{"formula": "Ru₇Lu₄Ge₆", "sg": "Im3̄m", "case": "crystal structure from r2SCAN", "xc": "r²SCAN", "product of bulk resistivity and electron mean free path, ρ₀λ, for constant mean free path [×10⁻¹⁶ Ω m²]": 24.9}
{"formula": "B2 GaRu", "sg": "Pm3̄m", "xc": "r²SCAN", "remark": "not checked against measurements", "product of bulk resistivity and electron mean free path, ρ₀λ, for constant mean free path [×10⁻¹⁶ Ω m²]": 5.83}
{"formula": "Cu₄Hf₃Si₄", "sg": "Immm", "case": "r2SCAN-optimized geometry with lattice parameters a < b < c", "xc": "PBEsol", "(ρ₀λ)_a, constant mean free path [×10⁻¹⁶ Ω m²]": 22.5, "ρ₀λ product along b (constant mean free path approximation) [×10⁻¹⁶ Ω m²]": 13.1, "ρλ along the c axis at constant λ [×10⁻¹⁶ Ω m²]": 19.4, "ρ×λ figure of merit (constant mean free path, from the isotropic average of the conductivity tensor) [×10⁻¹⁶ Ω m²]": 17.4}
{"formula": "cubic platinum dibismuthide", "case": "crystal structure from r2SCAN", "xc": "LAK", "remark": "without dispersion, so weakly bound layers or chains may lie too far apart", "product of bulk resistivity and electron mean free path, ρ₀λ, for constant mean free path [×10⁻¹⁶ Ω m²]": 31.4}
{"formula": "IrSn4", "sg": "I41/acd", "case": "r2SCAN structure", "xc": "r2SCAN + SOC", "(ρ₀λ)_a, constant mean free path [×10⁻¹⁶ Ω m²]": 22.7, "ρλ along the c axis at constant λ [×10⁻¹⁶ Ω m²]": 32.1, "ρ×λ figure of merit (constant mean free path, from the isotropic average of the conductivity tensor) [×10⁻¹⁶ Ω m²]": 25.1}
{"formula": "PbPd₂La₂", "sg": "P4/mbm", "case": "crystal structure from r2SCAN", "xc": "r2SCAN + SOC", "(ρ₀λ)_a, constant mean free path [×10⁻¹⁶ Ω m²]": 24.0, "ρλ along the c axis at constant λ [×10⁻¹⁶ Ω m²]": 17.8, "ρ×λ figure of merit (constant mean free path, from the isotropic average of the conductivity tensor) [×10⁻¹⁶ Ω m²]": 21.5}
{"formula": "aluminum diboride (AlB₂)", "sg": "P6/mmm", "xc": "PBEsol", "remark": "not checked against measurements", "(ρ₀λ)_a, constant mean free path [×10⁻¹⁶ Ω m²]": 10.8, "ρλ along the c axis at constant λ [×10⁻¹⁶ Ω m²]": 6.73, "product of bulk resistivity and electron mean free path, averaged over current directions, with constant mean free path [×10⁻¹⁶ Ω m²]": 8.97}
{"formula": "Rh₂YB₂C", "sg": "I4/mmm", "case": "crystal structure from r2SCAN", "xc": "r2SCAN + SOC", "(ρ₀λ)_a, constant mean free path [×10⁻¹⁶ Ω m²]": 13.2, "ρλ along the c axis at constant λ [×10⁻¹⁶ Ω m²]": 15.8, "ρ×λ figure of merit (constant mean free path, from the isotropic average of the conductivity tensor) [×10⁻¹⁶ Ω m²]": 14.0}
{"formula": "beta-Mn-type Al₂Mo₃C", "case": "crystal structure from r2SCAN", "xc": "HSE06", "product of bulk resistivity and electron mean free path, ρ₀λ, for constant mean free path [×10⁻¹⁶ Ω m²]": 23.3}
{"formula": "RuSb", "sg": "Pnma", "case": "r2SCAN-relaxed structure, b < a < c", "xc": "r²SCAN", "(ρ₀λ)_a, constant mean free path [×10⁻¹⁶ Ω m²]": 15.5, "ρ₀λ product along b (constant mean free path approximation) [×10⁻¹⁶ Ω m²]": 9.20, "ρλ along the c axis at constant λ [×10⁻¹⁶ Ω m²]": 14.1, "ρ×λ figure of merit (constant mean free path, from the isotropic average of the conductivity tensor) [×10⁻¹⁶ Ω m²]": 12.3}
{"formula": "L12 LuAl₃", "case": "crystal structure from r2SCAN", "xc": "LAK", "product of bulk resistivity and electron mean free path, ρ₀λ, for constant mean free path [×10⁻¹⁶ Ω m²]": 13.3}
{"formula": "B2 AlIr", "sg": "Pm3̄m", "xc": "RPBE", "remark": "not checked against measurements", "product of bulk resistivity and electron mean free path, ρ₀λ, for constant mean free path [×10⁻¹⁶ Ω m²]": 22.9}
{"formula": "D022 HfAl₃", "case": "crystal structure from r2SCAN", "xc": "HSE06", "(ρ₀λ)_a, constant mean free path [×10⁻¹⁶ Ω m²]": 14.9, "ρλ along the c axis at constant λ [×10⁻¹⁶ Ω m²]": 16.3, "ρ×λ figure of merit (constant mean free path, from the isotropic average of the conductivity tensor) [×10⁻¹⁶ Ω m²]": 15.3}
{"formula": "Nb₂CP MAX phase", "case": "crystal structure from r2SCAN", "xc": "r²SCAN", "(ρ₀λ)_a, constant mean free path [×10⁻¹⁶ Ω m²]": 13.0, "ρλ along the c axis at constant λ [×10⁻¹⁶ Ω m²]": 11.5, "ρ×λ figure of merit (constant mean free path, from the isotropic average of the conductivity tensor) [×10⁻¹⁶ Ω m²]": 12.4}
{"formula": "In₃Zr", "sg": "I4/mmm", "case": "crystal structure from r2SCAN", "xc": "HSE06", "(ρ₀λ)_a, constant mean free path [×10⁻¹⁶ Ω m²]": 18.5, "ρλ along the c axis at constant λ [×10⁻¹⁶ Ω m²]": 41.5, "ρ×λ figure of merit (constant mean free path, from the isotropic average of the conductivity tensor) [×10⁻¹⁶ Ω m²]": 22.7}
{"formula": "C15 Mo₂Hf", "xc": "LAK", "remark": "not checked against measurements", "product of bulk resistivity and electron mean free path, ρ₀λ, for constant mean free path [×10⁻¹⁶ Ω m²]": 12.4}
{"formula": "RhNb", "sg": "P2/m", "case": "r2SCAN-relaxed structure, b < a < c", "xc": "r2SCAN + SOC", "remark": "the lattice has imaginary phonons at 295 K in one or more functionals", "ρ×λ figure of merit (constant mean free path, from the isotropic average of the conductivity tensor) [×10⁻¹⁶ Ω m²]": 7.89}
{"formula": "Td-niobium iridium tetratelluride", "sg": "Pmn2₁", "case": "r2SCAN-optimized geometry with lattice parameters a < b < c", "xc": "LAK", "remark": "without dispersion, so weakly bound layers or chains may lie too far apart; its Fermi surface is small, so slight doping could change this greatly", "(ρ₀λ)_a, constant mean free path [×10⁻¹⁶ Ω m²]": 93.0, "ρ₀λ product along b (constant mean free path approximation) [×10⁻¹⁶ Ω m²]": 881, "ρλ along the c axis at constant λ [×10⁻¹⁶ Ω m²]": 339, "ρ×λ figure of merit (constant mean free path, from the isotropic average of the conductivity tensor) [×10⁻¹⁶ Ω m²]": 202}
{"formula": "fcc lithium metal", "xc": "TASK", "remark": "not checked against measurements", "product of bulk resistivity and electron mean free path, ρ₀λ, for constant mean free path [×10⁻¹⁶ Ω m²]": 9.64}
{"formula": "RhScGe", "sg": "P6̄2m", "case": "crystal structure from r2SCAN", "xc": "HSE06", "(ρ₀λ)_a, constant mean free path [×10⁻¹⁶ Ω m²]": 136, "ρλ along the c axis at constant λ [×10⁻¹⁶ Ω m²]": 6.95, "ρ×λ figure of merit (constant mean free path, from the isotropic average of the conductivity tensor) [×10⁻¹⁶ Ω m²]": 18.9}
{"formula": "Cu₄Pd", "sg": "P4₂/m", "case": "crystal structure from r2SCAN", "xc": "HSE06", "(ρ₀λ)_a, constant mean free path [×10⁻¹⁶ Ω m²]": 11.1, "ρλ along the c axis at constant λ [×10⁻¹⁶ Ω m²]": 8.81, "ρ×λ figure of merit (constant mean free path, from the isotropic average of the conductivity tensor) [×10⁻¹⁶ Ω m²]": 10.2}
{"formula": "Ta₆S", "sg": "P1̄", "case": "DFT-r2SCAN optimised structure, a0 < c0 < b0", "xc": "LAK", "ρ×λ figure of merit (constant mean free path, from the isotropic average of the conductivity tensor) [×10⁻¹⁶ Ω m²]": 34.3}
{"formula": "ZrRhGa", "sg": "P-62m", "case": "r2SCAN structure", "xc": "HSE06", "(ρ₀λ)_a, constant mean free path [×10⁻¹⁶ Ω m²]": 27.7, "ρλ along the c axis at constant λ [×10⁻¹⁶ Ω m²]": 10.7, "ρ×λ figure of merit (constant mean free path, from the isotropic average of the conductivity tensor) [×10⁻¹⁶ Ω m²]": 18.1}
{"formula": "NiSc", "sg": "Pm3̄m", "case": "crystal structure from r2SCAN", "xc": "r²SCAN", "product of bulk resistivity and electron mean free path, ρ₀λ, for constant mean free path [×10⁻¹⁶ Ω m²]": 7.18}